Simulation summary

Task: estimate the r²SCAN result for La3SbO4(OH) in R3m.
Answer: ΔE_f -2.9 eV atom⁻¹

Task: estimate the r²SCAN result for Os3Ga2Ge3 in P-1.
Answer: total magnetic moment per atom 0.0 μ_B/atom

Q: What does HSE06 give for Sr4TeS3 in R-3m?
A: The theoretical band gap E_g is 2.2 eV.

Task: estimate the rev-vdW-DF2 result for alpha-SnO in P4/nmm.
Answer: ΔE_f -1.4 eV atom⁻¹
As measured, SnO (P4/nmm) has a formation enthalpy of -285.8 kJ/mol (romarchite).

Task: estimate the r²SCAN result for LiAuF6 in R-3.
Answer: total magnetic moment per atom 0.0 μ_B/atom

Q: What does r²SCAN give for TiNbZn in P63/mmc?
A: The ρ_calc is 7.00 g/cm³, the signed distance to the hull of all other phases (positive above) is 146 meV atom⁻¹, the cohesive energy is 4.21 eV atom⁻¹ and the electronic DOS g(E_F) is 1.01 per eV per atom.

Q: What does r²SCAN give for Li2PtIn in F-43m?
A: The shear modulus G is 24 GPa and the elastic modulus is 66 GPa.

Q: What does r²SCAN give for Sr2ZnO2Cl2 in I4/mmm?
A: The VB-edge O(p) orbital fraction is 77 %.

Q: What does mBJ give for CsInTe3 in P21/c?
A: The theoretical E_g^dir − E_g (mBJ) is 0.06 eV.

Task: estimate the r2SCAN+U result for Cs3NiO2(O2) in P-1.
Answer: atomic volume 22 Å³/atom

Q: What does r²SCAN give for VRe2 in I4/mmm?
A: The ΔE_f is -0.3 eV atom⁻¹.

Task: estimate the HSE06 result for CsBF4 in I41/amd.
Answer: theoretical band gap E_g 10.2 eV